Calculated properties

| Compound | Space group | Method | Real part of the dielectric function at 633 nm | ε_2 at 633 nm |
|---|---|---|---|---|
| NbReSi | P-62m, #189 | DFT (r2SCAN) | 20 | 24 |
| AgHf2Rh2 | P4/mbm, #127 | DFT (r2SCAN) | 1.2 | 15 |
| BiNbZr | I4/mmm, #139 | DFT (r2SCAN) | 1.6 | 21 |
| Ge3Mn3O15Sr4 | P63/m, #176 | r²SCAN+U | 3.7 | 0.80 |
| NbV2W2 | R-3m, #166 | DFT (r2SCAN) | -2.2 | 27 |
| SrRhCuSb2 | P4/nmm | DFT (r2SCAN) | -3.0 | 10 |
| Po2Se3 | C2/m | r²SCAN+rVV10 | -6.8 | 48 |
| Li8InO6 | R-3 | DFT (r2SCAN) | 1.5 | 0.37 |
| Ta4CoSi | P4/mcc | DFT (r2SCAN) | 8.0 | 25 |
| ordered TaGa1.5Al0.5 | C2/m, #12 | DFT (r2SCAN) | 7.4 | 25 |
| PdCuAl2 | Fm-3m | DFT (r2SCAN) | 2.0 | 22 |
| Hf3NTa | Pmn21, #31 | DFT (r2SCAN) | 5.4 | 21 |